1. monoclinic Mo3 Ni4 S16 W1 (C2, No. 5): PBEsol density of states N(E) averaged over approximately EF ± 0.4 eV 0.564 states/eV per atom
2. tetragonal Pb9 Si2 Sn1 (P-4m2, No. 115): vdW-DF-cx density of states N(E) averaged over approximately EF ± 0.4 eV 0.266 states/eV per atom
3. monoclinic Ga2 Sc1 Se6 Y3 (Cm, No. 8), -0.8% biaxial strain in the (100) plane: HSE06 density of states N(E) averaged over approximately EF ± 0.4 eV 0.401 states/eV per atom, total energy per atom referenced to zero strain 1.020 meV/atom, average in-plane normal stress (+ tensile, − compressive) -0.834 GPa
4. trigonal Nb2 S1 Se1 Te2 (P3m1, No. 156), P3m1 order with 4% unlike pairs: HSE06+D3(BJ) density of states N(E) averaged over approximately EF ± 0.4 eV 0.593 states/eV per atom
5. orthorhombic As2 Hf1 Ti2 Zr1 (Cmcm, No. 63): r2SCAN density of states N(E) averaged over approximately EF ± 0.4 eV 0.535 states/eV per atom, E − E(I4mm ordering) -0.027 meV/atom
6. monoclinic Ga6 N2 P3 Sb1 (Pm, No. 6): PBEsol density of states N(E) averaged over approximately EF ± 0.4 eV 0.098 states/eV per atom
7. In12C2P3N (P1), +2.4% biaxial strain in the (001) plane: LDA density of states N(E) averaged over approximately EF ± 0.4 eV 0.285 states/eV per atom
8. orthorhombic Co1 Si1 Ta1 (Pnma, No. 62): HSE06 density of states N(E) averaged over approximately EF ± 0.4 eV 0.207 states/eV per atom